Computed values

## a-InGaZnO$_4$ model prepared by cooling at 270 K/ps, O atom (neighbours Ga at 1.84 Å (which has 4 O), Ga at 1.86 Å (4 O), Zn at 2.06 Å (4 O); 3.56 Å from the defect) at an O vacancy holding one H (charge -1; as H on metal; the missing O was bonded to 2 In, 1 Ga and 1 Zn; nearest metals Ga at 1.8 Å, Zn at 1.9 Å, In at 2.3 Å, In at 3.5 Å and In at 3.6 Å)
HSE06 on r2SCAN geometries results
remark: such values missed their lab check; a learned potential made the glass; metals trap two of the electrons, and in HSE06 such forms are almost never as stable as charge +1; includes a lasting rearrangement of the glass
¹⁷O QCC (C_Q): 4.33 MHz
EFG asymmetry parameter η: 0.61

## alpha-quartz SiO$_2$ (P3$_2$21, #154), $\mathrm{Pd_{Si}}$, spin magnetic moments of 2 and 1 μB in charge states 0 and -1, respectively, metastable in charge state 0
HSE06 results
remark: a lower state was found
charge-state transition level (-1/0) referenced to the VBM: 2.75 eV
charge-state transition level (-1/0) under the CBM: 5.08 eV